Calculated properties

formula & symmetry & method & result \\
\hline
Y8CuZn2 & C2/m & r²SCAN & Fermi-level DOS projected onto Y 4d orbitals (per eV per Y atom) 0.72; Fermi-level DOS projected onto Cu 3d orbitals (per eV per Cu atom) 0.17; Fermi-level DOS projected onto Zn 3d orbitals (per eV per Zn atom) 0.011 \\
BaPtSbO6 & P312 & r²SCAN & Fermi-level DOS projected onto Ba 5d orbitals (per eV per Ba atom) 0.015; Fermi-level DOS projected onto Pt 5d orbitals (per eV per Pt atom) 0.45; Fermi-level DOS projected onto Sb 5s orbitals (per eV per Sb atom) 0.002; Fermi-level DOS projected onto Sb 5p orbitals (per eV per Sb atom) 0.015; Fermi-level DOS projected onto O 2p orbitals (per eV per O atom) 0.12 \\
CZn2Zr2 & R-3m, No. 166 & r²SCAN & Fermi-level DOS projected onto Zr 4d orbitals (per eV per Zr atom) 0.46; Fermi-level DOS projected onto Zn 3d orbitals (per eV per Zn atom) 0.004; Fermi-level DOS projected onto C 2p orbitals (per eV per C atom) 0.084 \\
As4Hf2Ni2Rh2Ti & Pm, No. 6 & r²SCAN & Fermi-level DOS projected onto Hf 5d orbitals (per eV per Hf atom) 0.62; Fermi-level DOS projected onto Ti 3d orbitals (per eV per Ti atom) 1.02; Fermi-level DOS projected onto Ni 3d orbitals (per eV per Ni atom) 0.56; Fermi-level DOS projected onto Rh 4d orbitals (per eV per Rh atom) 0.82; Fermi-level DOS projected onto As 4s orbitals (per eV per As atom) 0.018; Fermi-level DOS projected onto As 4p orbitals (per eV per As atom) 0.28 \\